compound  functional  remark  thermodynamic threshold energy at 0 K [eV]
RuO$_3$ + F⁺ + 2e⁻ channel in the electron ionization of gas-phase RuO$_3$F  B2GP-PLYP-D3(BJ)//ωB97X-D3(BJ)  not checked against measurements  19.77
gas-phase dissociative electron attachment e⁻ + Al(vinyl)Cl → Al(vinyl) + Cl⁻  r²SCAN-D4//ωB97X-D3(BJ)  not checked against measurements  0.33